Formula & Symmetry & Functional & Remark & Energy of mixing from W3MoO12 and Re3MoO12 in the P4mm structure [meV/atom] \\
\hline
ReW$_2$MoO$_{12}$ & P4mm, no. 99 & MACE-MPA-0 (machine-learned potential) & doubtful: the cell and its end members may not have kept one structure & 9.139 \\